Within DFT-r2SCAN, the recoil ejection of ZnBr from the surface of a-InGaZnO₄ with OH (reconstructed), OH → Br at 6.9 nm⁻² (kick along the outward normal to the group ZnBr as a whole with ligands that it shared with its neighbours, which has 2 Zn-O, 1 Zn-Br, 1 Br-In and 1 Br-Zn bonds to the surface and whose Zn lies 1.66 Å below the highest atom, 1.16 nm² cell at 0 K) (remark: a learned potential made the glass; on a coarse k-mesh that may miss the band edges) is found to have a calculated slab Eg before the momentum kick of 1.90 eV. The recoil ejection of B from the surface of isolated h-BN monolayer (B knocked outward at 0° to the surface normal, no atom higher, 3 B-N bonds to the substrate, 4.06 nm² supercell at 0 K) was studied in DFT-r2SCAN (remark: on a coarse k-mesh that may miss the band edges), where its calculated slab Eg before the momentum kick equals 5.43 eV.